Computed values

When the second transition state in the aqueous cleavage of the Mo-O bond of MoO2(OH)-OMoO2OH (a cluster model of MoO3) by NH2OH (by its O) (3 further explicit waters, etchant at 1 mol/L, a path on which the metal first binds the new group; at this point: Mo-O breaks) is calculated with B3LYP-D4/C-PCM, the length of the Mo–O bond to the leaving group is 3.098 Å and the magnitude of the imaginary wavenumber is 47 cm-1.
We ran binary-encounter-Bethe (BEB) theory on G0W0 levels//ωB97X-D3(BJ) on gaseous SiEtCl3 (name: trichloro(ethyl)silane) (remark: not checked against measurements) and found that its Maxwellian electron-impact ionization rate coefficient at T_e = 2 eV is 2.6e-16 m³/s, its Maxwellian electron-impact ionization rate coefficient at T_e = 3 eV is 2.8e-15 m³/s, its Maxwellian electron-impact ionization rate coefficient at T_e = 5 eV is 2.2e-14 m³/s and its Maxwellian electron-impact ionization rate coefficient at T_e = 10 eV is 1.2e-13 m³/s.
When a C atom (in C8H10O2Ru; bonded to 3 C and Ru; one of 2 alike) of the adsorbed product of the step Ru(dmbd)(CO)3 → Ru(dmbd)(CO)2* + CO (dmbd = 2,3-dimethylbutadiene) on hydroxylated monoclinic HfO2(-111), with 2.3 terminal OH and 2.3 bridging OH per nm² (coverage 0.76 per nm²) is calculated with HSE06 ΔSCF on r2SCAN+rVV10 geometries (remark: its lab check passed, but had no case like this; the product may have lower forms), the C 1s core-level binding energy (CLBE, from the surface's pre-adsorption vacuum level, aligned to one measured peak) is 289.99 eV.
We ran r2SCAN+rVV10 with HSE06 band edges + a polaron self-interaction correction on a scandium-on-zinc substitution in ZnTe (remark: a charge may not be stable; such peaks were too low in GaN; this method missed its lab check on levels) and found that its PL band maximum ħω_max for radiative capture of a VBM hole in charge state 0 is 1.54 eV.